Relaxed structures from a DFT study of interstitial F at the perfect screw dislocation in Si (Fd-3m)

They can include metastable forms and reference structures, such as a clean host or a free molecule. Learned potentials proposed many of the starting structures, and made any amorphous part.

The defect in the dipole's cell (FSi576, charge -3), relaxed in r2SCAN:
577
Lattice="20.3435 -18.8596 1.9249 19.8426 18.8596 -1.9245 0 0 15.3992" pbc="T T T"
Si 28.891 9.816 -0.961
Si 13.284 8.97 -0.691
Si 26.659 9.069 -0.736
Si 13.277 6.614 -0.626
Si 15.504 9.775 -0.558
Si 24.416 13.008 -0.582
Si 17.759 5.879 -0.468
Si 24.432 5.933 -0.541
Si 19.977 6.686 -0.459
Si 19.973 9.042 -0.502
Si 22.194 9.847 -0.545
Si 15.507 12.132 -0.528
Si 22.192 12.204 -0.494
Si 17.725 12.936 -0.454
Si 17.787 3.525 -0.325
Si 17.705 15.29 -0.322
Si 19.917 16.107 -0.3
Si 15.736 0.366 -0.023
Si 39.057 0.388 0.008
Si 19.85 18.458 -0.047
Si 13.571 -0.453 0.054
Si 5.595 0.444 0.083
Si 24.644 -3.514 0.401
Si 13.51 -2.811 0.367
Si 5.481 2.787 0.366
Si 34.518 3.476 0.382
Si 26.869 -2.717 0.544
Si 32.294 2.655 0.497
Si 11.322 -3.697 0.649
Si 7.714 3.508 0.616
Si 11.307 -6.017 0.72
Si 7.709 5.883 0.709
Si 29.144 -6.669 0.846
Si 30.019 6.669 0.839
Si 29.145 -9.034 0.925
Si 30.02 9.029 0.918
Si 9.055 -6.685 1.041
Si 9.925 9.016 0.973
Si 9.924 6.652 1.053
Si 31.355 -5.886 1.182
Si 27.744 3.641 1.225
Si 27.774 5.977 1.161
Si 12.159 9.768 1.188
Si 25.545 9.85 1.231
Si 31.348 -3.502 1.276
Si 14.407 5.847 1.342
Si 25.547 12.214 1.295
Si 6.768 -2.663 1.374
Si 12.202 2.681 1.35
Si 16.629 6.648 1.432
Si 23.317 6.711 1.395
Si 16.626 9.004 1.381
Si 23.316 9.068 1.363
Si 18.847 9.808 1.422
Si 14.383 12.915 1.384
Si 4.55 -3.488 1.495
Si 33.586 -2.8 1.519
F 29.232 0.248 1.542
Si 25.55 2.804 1.518
Si 14.422 3.49 1.492
Si 21.098 5.907 1.473
Si 18.843 12.163 1.464
Si 21.06 12.97 1.454
Si 10.286 -0.548 1.609
Si 18.909 2.738 1.632
Si 21.12 3.551 1.607
Si 21.034 15.323 1.596
Si 33.451 -0.459 1.798
Si 25.538 0.457 1.847
Si 23.365 -0.384 1.918
Si 2.198 0.418 1.907
Si 12.405 0.357 1.888
Si 18.989 0.389 1.906
Si 35.683 0.363 1.903
Si 16.783 -0.43 1.958
Si 6.674 -0.339 2.031
Si 19.151 -16.121 2.183
Si 21.363 -15.305 2.206
Si 21.286 -3.538 2.218
Si 16.837 -2.782 2.194
Si 21.344 -12.95 2.339
Si 19.092 -6.698 2.347
Si 14.625 -3.589 2.297
Si 23.501 -2.727 2.267
Si 35.646 2.705 2.261
Si 4.355 3.577 2.291
Si 16.878 -12.217 2.376
Si 23.563 -12.147 2.416
Si 16.874 -9.859 2.428
Si 23.565 -9.79 2.449
Si 19.097 -9.055 2.388
Si 14.635 -5.943 2.426
Si 21.312 -5.893 2.359
Si 14.653 -13.021 2.464
Si 25.792 -6.632 2.523
Si 10.158 -2.771 2.517
Si 12.412 -9.088 2.622
Si 25.787 -8.987 2.586
Si 12.417 -6.738 2.633
Si 28.033 -3.493 2.6
Si 31.171 3.493 2.553
Si 28.028 -5.865 2.715
Si 8.812 2.866 2.661
Si 31.154 5.857 2.696
Si 8.708 0.559 2.935
Si 28.894 9.827 2.894
Si 7.936 -5.866 3.03
Si 11.057 5.85 3.044
Si 32.509 -6.739 3.1
Si 28.914 2.925 3.108
Si 26.661 6.706 3.14
Si 26.665 9.066 3.131
Si 7.947 -3.498 3.154
Si 30.238 -2.754 3.236
Si 11.061 3.484 3.187
Si 13.281 6.637 3.226
Si 13.278 8.999 3.159
Si 28.762 0.63 3.3
Si 24.433 5.937 3.316
Si 19.97 9.036 3.345
Si 15.505 9.782 3.29
Si 22.191 9.84 3.302
Si 15.503 12.138 3.318
Si 24.412 12.998 3.256
Si 34.715 -3.589 3.437
Si 24.443 3.585 3.448
Si 17.752 5.871 3.379
Si 19.972 6.68 3.387
Si 22.189 12.197 3.352
Si 17.722 12.942 3.395
Si 36.928 -2.782 3.541
Si 3.401 -2.718 3.475
Si 15.56 2.7 3.473
Si 17.775 3.516 3.52
Si 17.701 15.297 3.528
Si 22.236 2.769 3.553
Si 19.912 16.109 3.553
Si 3.243 -0.378 3.821
Si 26.693 -0.37 3.784
Si 36.87 -0.43 3.775
Si 15.608 0.359 3.833
Si 22.299 0.42 3.826
Si 39.079 0.387 3.829
Si 19.834 18.458 3.822
Si 13.383 -0.459 3.934
Si 20.107 -0.401 3.855
Si 5.408 0.44 3.901
Si 32.502 0.371 3.863
Si 22.489 -16.092 4.106
Si 18.023 -15.344 4.139
Si 17.957 -3.567 4.133
Si 20.169 -2.752 4.113
Si 13.495 -2.803 4.216
Si 5.466 2.797 4.217
Si 34.522 3.494 4.249
Si 18.001 -12.988 4.281
Si 24.684 -12.93 4.343
Si 20.222 -12.18 4.273
Si 20.219 -9.823 4.315
Si 15.758 -6.724 4.339
Si 22.438 -6.663 4.31
Si 17.977 -5.922 4.265
Si 24.631 -3.501 4.257
Si 30.428 -0.581 4.316
Si 13.541 -12.235 4.435
Si 15.758 -9.08 4.369
Si 22.442 -9.021 4.359
Si 24.662 -5.861 4.407
Si 26.851 -2.695 4.397
Si 32.301 2.69 4.397
Si 26.909 -12.153 4.514
Si 13.538 -9.882 4.503
Si 26.912 -9.798 4.526
Si 11.262 -3.524 4.464
Si 7.654 3.681 4.501
Si 11.267 -5.9 4.556
Si 7.669 6 4.574
Si 29.15 -6.688 4.7
Si 30.019 6.656 4.687
Si 29.142 -9.047 4.772
Si 9.931 9.024 4.825
Si 30.018 9.019 4.763
Si 9.051 -6.669 4.898
Si 9.922 6.666 4.899
Si 31.402 -6.019 5.015
Si 27.795 5.909 5.036
Si 31.417 -3.696 5.096
Si 27.785 3.54 5.148
Si 12.161 9.773 5.063
Si 25.532 9.867 5.076
Si 25.534 12.221 5.145
Si 6.776 -2.696 5.193
Si 12.211 2.65 5.228
Si 14.405 5.835 5.188
Si 23.309 6.714 5.245
Si 16.626 9.002 5.229
Si 23.311 9.069 5.213
Si 14.39 12.911 5.242
Si 4.555 -3.504 5.333
Si 14.429 3.473 5.345
Si 21.091 5.91 5.321
Si 16.627 6.644 5.281
Si 18.848 9.808 5.27
Si 18.846 12.165 5.31
Si 21.066 12.974 5.301
Si 33.607 -2.809 5.371
Si 25.559 2.794 5.376
Si 21.044 15.33 5.441
Si 8.691 0.532 5.458
Si 18.9 2.739 5.478
Si 21.11 3.555 5.455
Si 33.677 -0.452 5.688
Si 6.571 -0.373 5.736
Si 18.972 0.388 5.73
Si 25.637 0.455 5.708
Si 16.781 -0.432 5.76
Si 23.43 -0.378 5.774
Si 2.197 0.416 5.802
Si 35.84 0.366 5.763
Si 12.304 0.325 5.881
Si 19.158 -16.123 6.026
Si 16.831 -2.782 6.034
Si 21.37 -15.313 6.051
Si 14.62 -3.592 6.141
Si 21.289 -3.532 6.073
Si 23.504 -2.719 6.128
Si 35.675 2.705 6.107
Si 4.352 3.575 6.147
Si 21.348 -12.958 6.187
Si 16.882 -12.209 6.23
Si 19.099 -9.049 6.24
Si 19.094 -6.694 6.2
Si 21.314 -5.888 6.212
Si 14.66 -13.009 6.327
Si 23.568 -12.156 6.265
Si 16.877 -9.852 6.281
Si 23.564 -9.801 6.298
Si 14.634 -5.947 6.267
Si 12.406 -9.085 6.446
Si 25.792 -9.023 6.43
Si 12.409 -6.728 6.436
Si 25.787 -6.662 6.368
Si 28.009 -3.522 6.43
Si 8.818 2.753 6.368
Si 31.124 3.484 6.43
Si 10.164 -2.88 6.509
Si 28.013 -5.884 6.559
Si 31.136 5.853 6.555
Si 28.89 9.818 6.739
Si 10.269 -0.573 6.785
Si 30.402 -0.616 6.77
Si 7.919 -5.862 6.888
Si 11.042 5.844 6.886
Si 32.512 -6.733 6.996
Si 7.915 -3.498 7.032
Si 30.262 -2.925 6.959
Si 11.028 3.477 7.009
Si 26.643 6.734 6.957
Si 13.286 8.966 7.006
Si 26.654 9.081 6.962
Si 28.915 2.756 7.066
Si 13.278 6.611 7.072
Si 15.506 9.772 7.141
Si 24.415 13.009 7.114
Si 17.758 5.88 7.23
Si 24.427 5.936 7.16
Si 19.976 6.687 7.239
Si 19.971 9.043 7.197
Si 22.193 9.848 7.153
Si 15.51 12.129 7.171
Si 22.191 12.205 7.205
Si 17.728 12.934 7.246
Si 34.723 -3.597 7.292
Si 3.419 -2.718 7.317
Si 15.575 2.709 7.33
Si 24.433 3.583 7.294
Si 36.931 -2.784 7.4
Si 22.224 2.771 7.397
Si 17.785 3.527 7.374
Si 17.709 15.288 7.378
Si 19.919 16.106 7.399
Si 32.437 0.327 7.576
Si 22.271 0.42 7.647
Si 3.369 -0.376 7.679
Si 20.071 -0.402 7.691
Si 26.66 -0.382 7.715
Si 36.89 -0.435 7.673
Si 15.735 0.367 7.674
Si 39.074 0.389 7.703
Si 19.854 18.456 7.654
Si 13.571 -0.452 7.752
Si 5.593 0.443 7.782
Si 22.484 -16.091 7.965
Si 18.04 -15.335 7.985
Si 17.946 -3.564 7.982
Si 20.157 -2.752 7.961
Si 28.777 0.536 7.988
Si 18.011 -12.982 8.129
Si 20.229 -12.178 8.119
Si 17.968 -5.919 8.115
Si 24.643 -3.512 8.105
Si 13.51 -2.81 8.066
Si 5.48 2.786 8.065
Si 34.527 3.478 8.085
Si 24.686 -12.931 8.202
Si 20.222 -9.823 8.163
Si 15.752 -9.079 8.22
Si 22.443 -9.021 8.207
Si 15.749 -6.722 8.19
Si 22.439 -6.665 8.159
Si 32.31 2.653 8.21
Si 13.524 -12.226 8.288
Si 24.662 -5.869 8.252
Si 11.322 -3.696 8.348
Si 26.863 -2.705 8.257
Si 7.713 3.506 8.316
Si 26.903 -12.136 8.411
Si 13.523 -9.862 8.351
Si 26.91 -9.786 8.403
Si 11.307 -6.016 8.42
Si 7.709 5.88 8.409
Si 29.149 -6.682 8.548
Si 30.013 6.675 8.539
Si 29.146 -9.044 8.625
Si 30.02 9.033 8.617
Si 9.055 -6.683 8.74
Si 9.927 9.01 8.675
Si 9.925 6.647 8.754
Si 31.373 -5.934 8.885
Si 27.742 3.683 8.927
Si 27.762 6.004 8.86
Si 12.164 9.751 8.893
Si 25.541 9.859 8.93
Si 31.381 -3.571 8.975
Si 14.407 5.849 9.044
Si 25.544 12.22 8.994
Si 6.767 -2.663 9.073
Si 12.202 2.681 9.051
Si 16.629 6.648 9.133
Si 23.312 6.716 9.094
Si 16.626 9.004 9.082
Si 23.314 9.071 9.063
Si 18.847 9.808 9.123
Si 14.388 12.906 9.086
Si 4.548 -3.488 9.193
Si 33.603 -2.813 9.219
Si 25.554 2.8 9.218
Si 14.422 3.491 9.193
Si 21.094 5.91 9.172
Si 18.842 12.163 9.166
Si 21.06 12.97 9.154
Si 10.286 -0.547 9.308
Si 18.905 2.74 9.332
Si 21.114 3.555 9.307
Si 21.033 15.323 9.297
Si 33.525 -0.467 9.5
Si 25.497 0.443 9.542
Si 23.334 -0.382 9.617
Si 2.2 0.417 9.608
Si 12.406 0.357 9.588
Si 18.98 0.391 9.608
Si 35.734 0.362 9.6
Si 16.777 -0.429 9.658
Si 6.672 -0.339 9.731
Si 19.157 -16.12 9.881
Si 21.366 -15.304 9.905
Si 21.282 -3.54 9.918
Si 16.835 -2.781 9.894
Si 21.345 -12.95 10.038
Si 19.091 -6.699 10.046
Si 14.624 -3.588 9.998
Si 23.492 -2.723 9.965
Si 35.66 2.705 9.959
Si 4.355 3.576 9.991
Si 16.88 -12.216 10.076
Si 23.564 -12.148 10.115
Si 16.875 -9.858 10.128
Si 23.565 -9.792 10.148
Si 19.097 -9.055 10.087
Si 14.634 -5.942 10.126
Si 21.31 -5.893 10.059
Si 14.657 -13.02 10.165
Si 25.792 -6.636 10.22
Si 10.158 -2.77 10.217
Si 31.159 3.493 10.24
Si 12.412 -9.085 10.322
Si 25.786 -8.99 10.284
Si 12.418 -6.737 10.332
Si 28.04 -3.506 10.285
Si 28.029 -5.872 10.411
Si 8.812 2.865 10.362
Si 31.152 5.856 10.391
Si 28.794 0.562 10.49
Si 8.707 0.558 10.635
Si 28.893 9.833 10.593
Si 7.935 -5.864 10.729
Si 11.058 5.849 10.746
Si 32.519 -6.762 10.808
Si 28.911 2.87 10.76
Si 26.65 6.729 10.833
Si 26.66 9.083 10.83
Si 7.947 -3.496 10.853
Si 30.263 -2.808 10.896
Si 11.061 3.483 10.889
Si 13.282 6.635 10.931
Si 13.279 8.997 10.868
Si 24.429 5.941 11.014
Si 19.969 9.036 11.047
Si 15.506 9.781 10.993
Si 22.191 9.841 11.003
Si 15.504 12.136 11.024
Si 24.412 12.999 10.959
Si 34.724 -3.599 11.139
Si 24.438 3.588 11.136
Si 17.752 5.872 11.081
Si 19.971 6.681 11.089
Si 22.189 12.198 11.054
Si 17.722 12.941 11.099
Si 36.934 -2.787 11.243
Si 3.4 -2.719 11.176
Si 15.559 2.701 11.174
Si 17.775 3.517 11.222
Si 17.7 15.296 11.234
Si 22.231 2.772 11.25
Si 19.911 16.109 11.256
Si 26.766 -0.345 11.406
Si 3.242 -0.379 11.524
Si 36.883 -0.434 11.484
Si 15.608 0.36 11.536
Si 22.281 0.423 11.523
Si 32.54 0.368 11.517
Si 39.086 0.387 11.535
Si 19.832 18.458 11.531
Si 13.383 -0.458 11.636
Si 20.096 -0.401 11.557
Si 5.407 0.44 11.603
Si 30.431 -0.572 11.71
Si 22.489 -16.093 11.806
Si 18.032 -15.341 11.839
Si 17.956 -3.567 11.834
Si 20.167 -2.752 11.813
Si 24.643 -3.493 11.946
Si 13.495 -2.801 11.916
Si 5.466 2.797 11.917
Si 34.527 3.495 11.942
Si 18.006 -12.985 11.98
Si 24.684 -12.931 12.043
Si 20.226 -12.178 11.973
Si 20.221 -9.821 12.014
Si 15.758 -6.724 12.039
Si 22.442 -6.659 12.008
Si 17.976 -5.922 11.965
Si 13.539 -12.234 12.133
Si 15.758 -9.08 12.068
Si 22.444 -9.018 12.058
Si 24.666 -5.855 12.103
Si 26.861 -2.668 12.066
Si 32.309 2.687 12.069
Si 26.909 -12.155 12.213
Si 13.538 -9.881 12.202
Si 26.911 -9.8 12.225
Si 11.262 -3.522 12.164
Si 7.653 3.681 12.202
Si 11.267 -5.897 12.256
Si 7.669 6.001 12.274
Si 29.149 -6.693 12.396
Si 30.019 6.663 12.377
Si 29.141 -9.051 12.471
Si 9.929 9.026 12.526
Si 30.019 9.024 12.46
Si 9.051 -6.664 12.597
Si 9.921 6.667 12.6
Si 31.403 -6.031 12.713
Si 27.794 5.918 12.709
Si 31.419 -3.713 12.78
Si 27.78 3.554 12.765
Si 12.158 9.781 12.769
Si 25.533 9.867 12.781
Si 25.534 12.222 12.849
Si 6.776 -2.696 12.893
Si 12.211 2.65 12.929
Si 14.406 5.835 12.892
Si 23.309 6.714 12.945
Si 16.627 9.002 12.932
Si 23.311 9.07 12.914
Si 14.385 12.914 12.944
Si 4.555 -3.504 13.034
Si 14.429 3.473 13.047
Si 21.092 5.91 13.022
Si 16.628 6.644 12.984
Si 18.849 9.808 12.972
Si 18.847 12.165 13.012
Si 21.067 12.974 13.003
Si 33.603 -2.818 13.065
Si 25.563 2.8 13.061
Si 21.044 15.33 13.143
Si 8.691 0.532 13.158
Si 18.901 2.739 13.179
Si 21.111 3.556 13.155
Si 25.655 0.455 13.327
Si 33.662 -0.459 13.373
Si 6.571 -0.373 13.436
Si 23.441 -0.376 13.448
Si 18.974 0.389 13.436
Si 16.782 -0.432 13.463
Si 2.196 0.416 13.507
Si 35.827 0.363 13.463
Si 12.304 0.325 13.583
Si 19.16 -16.124 13.728
Si 16.832 -2.782 13.735
Si 21.372 -15.313 13.752
Si 14.621 -3.591 13.842
Si 21.294 -3.53 13.77
Si 23.512 -2.717 13.818
Si 35.669 2.703 13.804
Si 4.352 3.576 13.848
Si 21.35 -12.957 13.887
Si 16.883 -12.207 13.928
Si 19.101 -9.048 13.939
Si 19.097 -6.692 13.899
Si 21.318 -5.886 13.91
Si 14.662 -13.008 14.022
Si 23.569 -12.155 13.965
Si 16.879 -9.851 13.98
Si 23.564 -9.8 13.997
Si 14.635 -5.945 13.966
Si 12.407 -9.082 14.144
Si 25.793 -9.021 14.128
Si 12.41 -6.725 14.135
Si 25.788 -6.66 14.064
Si 28.003 -3.514 14.099
Si 8.818 2.754 14.068
Si 31.146 3.503 14.1
Si 10.165 -2.88 14.209
Si 30.41 -0.609 14.165
Si 31.139 5.867 14.244
Si 28.012 -5.878 14.252
Si 10.269 -0.573 14.486
Si 7.919 -5.862 14.588
Si 30.248 -2.89 14.61
Si 11.041 5.846 14.587
Si 32.503 -6.722 14.705
Si 7.916 -3.498 14.732
Si 28.913 2.833 14.688
Si 11.028 3.478 14.709
Si 26.652 6.717 14.654
Si 34.712 -3.592 14.993
Si 3.42 -2.718 15.019
Si 15.577 2.708 15.031
Si 24.439 3.58 14.983
Si 36.922 -2.782 15.103
Si 22.23 2.769 15.094
Si 32.377 0.332 15.237
Si 28.706 0.543 15.185
Si 22.298 0.417 15.34
Si 3.371 -0.376 15.381
Si 20.089 -0.401 15.391
Si 26.613 -0.404 15.37
Si 36.865 -0.434 15.381
Si 22.484 -16.091 15.667
Si 18.037 -15.337 15.685
Si 17.951 -3.562 15.681
Si 20.164 -2.751 15.66
Si 18.009 -12.983 15.828
Si 20.228 -12.178 15.819
Si 17.971 -5.918 15.814
Si 24.686 -12.929 15.902
Si 20.222 -9.823 15.862
Si 15.754 -9.077 15.919
Si 22.444 -9.021 15.907
Si 15.751 -6.72 15.889
Si 22.44 -6.665 15.858
Si 24.664 -5.871 15.95
Si 13.528 -12.22 15.983
Si 13.525 -9.858 16.049
Si 26.904 -12.133 16.111
Si 26.91 -9.782 16.103
